[r2SCAN] Re2NiAl2 (I4/mmm): energy released upon reaction with solid Mg = 0.00 eV per atom